At the DFT-HSE06 level, the (001) surface of Al2V2O7 (C2/c) (14.5 Å film) shows a magnetization M of 0.2 Bohr magnetons per atom.

At the DFT-PBEsol level, Fe3Ta (Pm-3m) shows a magnetization M of 0.7 Bohr magnetons per atom.

According to rVV10, an isolated sheet of Sn2V2S5Se3 (Cm) (1L) has a magnetization M of 0.1 Bohr magnetons per atom.

According to HISS, LuGdO3 (Pnma) has a magnetization M of 1.4 Bohr magnetons per atom.